First-principles data

| compound | case | functional | surface-normal KE of SiCl at 108.08 fs [eV] | surface-normal KE of SiCl at 134.48 fs [eV] |
|---|---|---|---|---|
| Si0.5Ge0.5(100)-(2×1) with one H on each dimer atom, then H replaced by Cl at 3.3 per nm² | recoil ejection of SiCl from the surface, 9.558 eV outward normal kick, whole SiCl moiety, anchored by 2 Si-Si and 1 Si-Ge back-bonds, Si 2.00 Å below the highest atom, 1.22 nm² cell, 0 K, 1 trajectory | r2SCAN molecular dynamics | 1.34 | 1.11 |